Simulation summary

LaPtGa in P6₃/mmc / SevenNet-l3i5 (machine-learned potential) / V/N: 22.9 Å3/atom